1. α-manganese sulphate: PBEsol+DMFT at 600 K with no U on the anions photon energy at which an insulator's absorption reaches 5 per μm by DMFT 5.9 eV, absorption coefficient at 633 nm by DMFT 0.0 per μm, reflectance at 633 nm by DMFT 7 %, gap of the paramagnet in DMFT's optics 4.3 eV, solar absorptance of an insulator's 200 nm film by DMFT 0.00 %
2. PdH (palladium monohydride) (Pbam, #55): DFT (r2SCAN) net magnetic moment 0.00 μB per atom
3. Cu3 Ni1 Sr4 (P-6m2, #187): DFT (r2SCAN) formation energy -0.06 eV per atom
4. Ca2AlSbO6 (P21/c), temperature: 300: Boltzmann equation in r2SCAN mean lattice thermal conductivity at 300 K by the Boltzmann equation in r2SCAN 7.78 W/(m K), lattice thermal conductivity in r2SCAN at 300 K in the worst direction 7.40 W/(m K), ratio of the best direction's lattice thermal conductivity to the worst's at 300 K by the Boltzmann equation in r2SCAN 1.15, mean width of the phonons, as a share of their frequency, at 300 K by the Boltzmann equation in r2SCAN 1.65 %, share of the lattice thermal conductivity that is tunnelling between modes at 300 K by the Boltzmann equation in r2SCAN 7.30 %